First-principles data

HSE06 gives an arsenic-for-gallium substitution in a-O0.5714In0.1429Ga0.1429Zn0.1429 (avg. over sites) (remark: this method failed its lab check; a learned potential made the glass; only 3 of 6 sites gave a value; often metastable) an ε(-1/0) − E_v of 3.92 eV and an E_c − ε(-1/0) of -1.14 eV.

HSE06 gives Cl on O's site in amorphous ZrO2 (mean over sites) (remark: this method failed its lab check; a learned potential made the glass; the carrier often lies away from the defect) an ε(0/+1) − E_v of 4.48 eV, an E_c − ε(0/+1) of 0.73 eV, an ε(-1/0) − E_v of 4.52 eV, an E_c − ε(-1/0) of 0.69 eV, an ε(-1/+1) − E_v of 4.50 eV and an E_c − ε(-1/+1) of 0.71 eV.